Calculated properties

We ran DFT (LDA) on Rb₂HgO₂ (I4/mmm) (remark: doubtful: it includes the strain energy of another functional's geometry) and found that its heat of formation is -1.18 eV per atom.
When a (001) slab of PdCuSn (I4/mmm) (20.3 Å film) is calculated with optB86b-vdW (remark: doubtful: it includes the strain energy of another functional's geometry), the surface energy σ is 1.00 J/m².
When Ba2Bi2S5 (C2/m) is calculated with DFT-r2SCAN, the hole effective mass mh* harmonically averaged over directions is 0.370 m₀.
When an atomically thin sheet of In₂TeSe (P6₃mc) (1 layer) is calculated with vdW-DF2 (remark: doubtful), the IP is 6.20 eV.
When a (110) slab of CoNi₃Cu₂ (P4mm) (3.5 Å film) is calculated with DFT-r2SCAN, the average nearest-neighbor distance is 2.369 Å, the height difference between the highest and lowest nuclei in the film is 1.769 Å and the smallest interatomic separation is 2.322 Å.
We ran DFT-r2SCAN on Ti₃Zn₂O (P4₁32) and found that its density of electronic states g(E) within roughly 0.4 eV on either side of the Fermi level is 0.820 states/eV per atom.
We ran DFT-r2SCAN on CaRhIn₄ (Pmma) and found that its lattice parameter along the a axis is 8.688 Å, its lattice parameter b is 4.256 Å and its unit-cell edge length c is 7.473 Å.
When CoCuP (P4/nmm) is calculated with DFT-PBEsol, the volume is 11.2 Å^3/atom.
We ran HSE12 on a (100) slab of ScSeS (P1̄) (3.7 Å film) and found that its IP is 5.89 eV.
When a (100) slab of Zr₂Ti₂BiSb (I4mm) (7.9 Å film) is calculated with DFT (LDA) (remark: doubtful: it includes the strain energy of another functional's geometry), the surface energy σ is 1.89 J/m².
We ran DFT-HSE06 on O substituting for N in AlBNP (Pmc21) (1 in 8) (remark: doubtful: it includes the strain energy of another functional's geometry) and found that its substitution energy E_sub is -0.86 eV.
When Ir substituting for Ni (site 1 of 2) in Ni4ZnO8 (R-3m) (1 in 8) is calculated with r2SCAN+rVV10 (remark: not the ground state; doubtful), the total spin moment per cell is 2.971 Bohr magnetons and the highest spin magnetic moment among all atomic sites is 1.670 Bohr magnetons.
When PdAu₄Al (Amm2) is calculated with DFT-PBEsol, the density of electronic states g(E) within roughly 0.2 eV on either side of the Fermi level is 0.341 states/eV per atom, the VRH shear modulus G is 29.71 GPa, the Young's modulus E in the Hill approximation is 84.24 GPa, the isotropic Poisson ratio (VRH) is 0.418, the polycrystalline longitudinal sound velocity is 3.646 km/s and the polycrystalline transverse sound velocity is 1.370 km/s.
We ran optB88-vdW on Zr₂CoSi (Pmc2₁) and found that its density of electronic states g(E) within roughly 0.2 eV on either side of the Fermi level is 1.028 states/eV per atom.
When TiCu8 (I4/mmm) is calculated with r2SCAN-L, the density of electronic states g(E) within roughly 0.4 eV on either side of the Fermi level is 0.651 states/eV per atom.
When a gallium-for-iridium substitution (site 1 of 2) in NbIr (Pmma) (1 in 12) is calculated with DFT-r2SCAN, the substitution energy E_sub is 0.49 eV.